{"compound": "w-Al0.83Sc0.17N:Lu with Lu at 16.7% of cation sites", "system": "stress-free, Al32Sc8Lu8N48 SQS supercell, one configuration", "method": "r2SCAN", "longitudinal acoustic velocity along c (open circuit) [km/s]": 7.49}
{"compound": "w-Al0.67Sc0.33N:Gd with Gd at 2.08% of cation sites", "system": "stress-free, Al31Sc16GdN48 SQS supercell, one configuration", "method": "r2SCAN+rVV10", "longitudinal acoustic velocity along c (open circuit) [km/s]": 8.58}
{"compound": "Zn and Hf co-doped wurtzite GaN (16.7% and 16.7% of cation sites, respectively)", "system": "stress-free, Ga32Zn8Hf8N48 SQS supercell, one configuration", "method": "HSE06", "remark": "not checked against measurements", "longitudinal acoustic velocity along c (open circuit) [km/s]": 6.47}
{"compound": "Zn and Si co-doped wurtzite AlN (4.17% and 4.17% of cation sites, respectively)", "system": "stress-free, Al44Zn2Si2N48 SQS supercell, one configuration", "method": "PBEsol", "longitudinal acoustic velocity along c (open circuit) [km/s]": 10.65}
{"compound": "w-GaN:La with La at 8.33% of cation sites", "system": "(0001) film, biaxial strain ε = -2%, one quasi-random cation arrangement in a Ga44La4N48 cell", "method": "LDA", "remark": "not checked against measurements", "longitudinal acoustic velocity along c (open circuit) [km/s]": 7.56}
{"compound": "Zn and Hf co-doped wurtzite Al0.75Sc0.25N (8.33% and 8.33% of cation sites, respectively)", "system": "stress-free, Al28Sc12Hf4Zn4N48 SQS supercell, one configuration", "method": "r2SCAN", "longitudinal acoustic velocity along c (open circuit) [km/s]": 7.75}
{"compound": "Zr-substituted wurtzite AlN (cation-site fraction 6.25%) with compensating cation vacancies (cation-site fraction 2.08%)", "system": "stress-free, Al44Zr3N48 SQS supercell, one configuration", "method": "r2SCAN", "longitudinal acoustic velocity along c (open circuit) [km/s]": 10.20}
{"compound": "wurtzite Ga0.75Sc0.25N with Al on 25% of the cation sites", "system": "stress-free, one quasi-random Ga24Sc12Al12N48 cell", "method": "HSE06", "remark": "not checked against measurements", "longitudinal acoustic velocity along c (open circuit) [km/s]": 7.89}
{"compound": "Sc-substituted wurtzite ZnO (cation-site fraction 4.17%) with compensating cation vacancies (cation-site fraction 2.08%)", "system": "stress-free, Zn45Sc2O48 SQS supercell, one configuration", "method": "PBEsol", "remark": "not checked against measurements", "longitudinal acoustic velocity along c (open circuit) [km/s]": 5.81}
{"compound": "wurtzite AlN with Sr on 4.17% of the cation sites and Si on 4.17% of the cation sites", "system": "stress-free, one quasi-random Al44Sr2Si2N48 cell", "method": "r2SCAN+rVV10", "longitudinal acoustic velocity along c (open circuit) [km/s]": 10.67}
{"compound": "wurtzite Ga0.75Sc0.25N with La on 16.7% of the cation sites", "system": "stress-free, one quasi-random Ga28Sc12La8N48 cell", "method": "r2SCAN", "remark": "not checked against measurements", "longitudinal acoustic velocity along c (open circuit) [km/s]": 6.40}
{"compound": "Sr and Ge co-doped wurtzite GaN (8.33% and 8.33% of cation sites, respectively)", "system": "stress-free, Ga40Sr4Ge4N48 SQS supercell, one configuration", "method": "PBEsol", "remark": "not checked against measurements", "longitudinal acoustic velocity along c (open circuit) [km/s]": 7.23}
{"compound": "wurtzite GaN with La on 33.3% of the cation sites", "system": "(0001) film at -1% biaxial strain, one quasi-random Ga32La16N48 cell", "method": "r2SCAN+rVV10", "remark": "not checked against measurements", "longitudinal acoustic velocity along c (open circuit) [km/s]": 5.94}
{"compound": "w-GaN:La with La at 16.7% of cation sites", "system": "(0001) film, biaxial strain ε = 0%, one quasi-random cation arrangement in a Ga40La8N48 cell", "method": "LDA", "remark": "not checked against measurements", "longitudinal acoustic velocity along c (open circuit) [km/s]": 6.79}
{"compound": "Ca and Ti co-doped wurtzite GaN (25% and 25% of cation sites, respectively)", "system": "stress-free, Ga24Ca12Ti12N48 SQS supercell, one configuration", "method": "HSE06", "remark": "not checked against measurements", "longitudinal acoustic velocity along c (open circuit) [km/s]": 6.88}
{"compound": "scandium-doped wurtzite AlN (25% of cation sites) with dopants only in alternate basal planes", "system": "Al36Sc12N48 periodic cell, no epitaxial constraint, relaxed lattice", "method": "r2SCAN", "longitudinal acoustic velocity along c (open circuit) [km/s]": 9.57}